Computed values

Compound & System & Method & Remark & Result \\
\hline
SiH4 adsorbed on Si(100)-(2×1), with one Cl on each dimer atom & coverage 0.85 per nm², intact & RPA+rSE@PBEsol//r2SCAN+rVV10 & not checked against measurements & adsorption energy (negative if bound) -0.14 eV \\
SiH2(NEt2)2 adsorbed on Si0.5Ge0.5(100)-(2×1), with one H on each dimer atom & molecular adsorption, coverage 0.41 nm⁻² & rev-vdW-DF2//r2SCAN+rVV10 & not checked against measurements; one random arrangement of the alloy & adsorption energy (negative if bound) -0.59 eV \\
MeOH adsorbed on a free monolayer of MoS2 & molecular adsorption, coverage 0.72 nm⁻² & RPBE-D3//r2SCAN+rVV10 & not checked against measurements & adsorption energy (negative if bound) -0.22 eV \\
SiMe4 adsorbed on α-cristobalite SiO2(101) with 2.4 OSiMe3 and 2.4 OH per nm² & molecular adsorption, coverage 0.61 nm⁻² & rev-vdW-DF2//r2SCAN+rVV10 & not checked against measurements; distant slab atoms move, so it may depend on the cell's size; one of several forms of this termination & adsorption energy (negative if bound) -0.32 eV \\
Mo(CO)6 adsorbed on hydroxylated monoclinic HfO2(-111), with 2.3 terminal OH and 2.3 bridging OH per nm² & coverage 0.76 per nm², intact & r2SCAN+rVV10 & not checked against measurements; a bond of the surface opens & adsorption energy (negative if bound) -1.20 eV \\
atomic I adsorbed on N-terminated ε-TaN(10-11) & - & optB88-vdW//rev-vdW-DF2 & the same calculation in rev-vdW-DF2 missed its lab check & adsorption energy E$_{ads}$ (negative = bound) -3.82 eV; formation energy relative to HI(g) and H$_2$(g) -2.74 eV \\
MoOCl adsorbed on the (110) facet of tetragonal-phase MoSi$_2$ terminated by molybdenum and silicon & - & optB88-vdW//rev-vdW-DF2 & the same calculation in rev-vdW-DF2 missed its lab check & adsorption energy E$_{ads}$ (negative = bound) -5.38 eV; E$_f$ (vs. Mo(s), HCl(g), H$_2$O(g), H$_2$(g)) -2.21 eV \\
ZnEt2 adsorbed on hydroxylated anatase TiO2(001), with 4.7 terminal OH per nm² & molecular adsorption, coverage 0.78 nm⁻² & r2SCAN+rVV10 & not checked against measurements; the real surface's reconstruction is left out & adsorption energy (negative if bound) -0.73 eV \\
(benzene)(1,3-cyclohexadiene)ruthenium adsorbed on bare Co(0001) & molecular adsorption, coverage 1.19 nm⁻² & rev-vdW-DF2 & the same calculation in r2SCAN+rVV10 missed its lab check; partly dissociated, with a bond stretched by over 18% & adsorption energy (negative if bound) -1.08 eV \\
SiMe3Cl adsorbed on fluorinated α-Al2O3(0001), with 15.3 bridging F per nm² & molecular adsorption, coverage 0.73 nm⁻² & rev-vdW-DF2//r2SCAN+rVV10 & not checked against measurements & adsorption energy (negative if bound) -0.29 eV \\
atomic O adsorbed on clean Cu(110) & surface concentration 0.93E14 cm-2 & r2SCAN+rVV10 & this method missed its lab check & adsorption energy (negative if bound) -4.68 eV; E$_{ad}$ referenced to 0.5 O$_2$ -1.84 eV \\
thiophene adsorbed on bare Mo(110) & molecular adsorption, coverage 0.89 nm⁻² & rev-vdW-DF2 & the same calculation in r2SCAN+rVV10 missed its lab check; at best metastable, as a reacted form is lower in r2SCAN+rVV10 & adsorption energy (negative if bound) -2.64 eV \\
benzaldehyde adsorbed on amorphous Si3N4 with 4.3 NH2 and 4.3 NH per nm² & molecular adsorption, coverage 0.86 nm⁻² & ωB97M-V//r2SCAN+rVV10 & not checked against measurements; one small patch, and a learned potential made the glass; the surface is metastable, as it has a lower form; at best metastable, as a reacted form is lower in r2SCAN+rVV10 & adsorption energy (negative if bound) -0.86 eV \\
AsH$_3$ on bare CoSi$_2$(111) terminated by a Si-Co-Si trilayer & molecular adsorption, coverage 0.91 nm⁻² & RPBE & not checked against measurements & adsorption energy (negative if bound) -0.52 eV \\
TiCl$_4$ adsorbed on GaN(0001) with OH on 3/4 of the top Ga atoms and H$_2$O on the remaining 1/4 & molecular adsorption, coverage 0.95 nm⁻² & RPBE-D3//r2SCAN+rVV10 & not checked against measurements; partly dissociated, with a bond stretched by over 18%; the slab has an unscreened polarization field; the surface is metastable, as it has a lower form; a bond of the surface opens & adsorption energy (negative if bound) -0.84 eV \\
NH3 adsorbed on Ir(111) precovered with 7.8 F per nm² & 1.03 nm² cell & optB88-vdW//rev-vdW-DF2 & the same calculation in rev-vdW-DF2 missed its lab check on clean surfaces & adsorption energy E$_{ads}$ (negative = bound) -2.73 eV; adsorption energy relative to that on the clean surface (positive = destabilized) -1.46 eV \\
pyrrole adsorbed on TiN(111), with a full layer of O in the places of the next N, and H on one O in three & coverage 1.08 per nm², intact & r2SCAN+rVV10 & not checked against measurements; an idealized termination & adsorption energy (negative if bound) -0.67 eV \\
HBr(ads) on clean Ni(111) & molecular adsorption, coverage 1.20 nm⁻² & rev-vdW-DF2 & the same calculation in r2SCAN+rVV10 missed its lab check; at best metastable, as a reacted form is lower in r2SCAN+rVV10 & adsorption energy (negative if bound) -0.33 eV \\
HBr adsorbed on bare InP(110) & coverage 0.68 per nm², intact & rev-vdW-DF2//r2SCAN+rVV10 & the same calculation in r2SCAN+rVV10 missed its lab check; at best metastable, as a reacted form is lower in r2SCAN+rVV10 & adsorption energy (negative if bound) -0.36 eV \\
H$_2$S adsorbed on H-terminated Ge(100)-(2×1) with one H per dimer atom & molecular adsorption, coverage 0.78 nm⁻² & RPA+rSE@PBEsol//r2SCAN+rVV10 & not checked against measurements & adsorption energy (negative if bound) -0.24 eV \\
O$_2$ adsorbate on a hydroxylated In$_2$O$_3$(111) surface (bixbyite structure) with a bridging OH coverage of 3.4 per nm² & molecular adsorption, coverage 0.56 nm⁻² & RPBE-D3//r2SCAN+rVV10 & not checked against measurements & adsorption energy (negative if bound) -0.14 eV \\
N$_2$H$_4$ adsorbed on 4H-SiC(0001) with monolayer H termination of the top Si atoms & molecular adsorption, coverage 1.02 nm⁻² & ωB97M-V//r2SCAN+rVV10 & not checked against measurements & adsorption energy (negative if bound) -0.21 eV \\
atomic O adsorbed on bare ZrN(100) & coverage 0.73 per nm² & r2SCAN+rVV10 & this method missed its lab check; the program warned about an electronic state; a bond of the surface opens & adsorption energy (negative if bound) -6.54 eV; E$_{ad}$ referenced to 0.5 O$_2$ -3.70 eV \\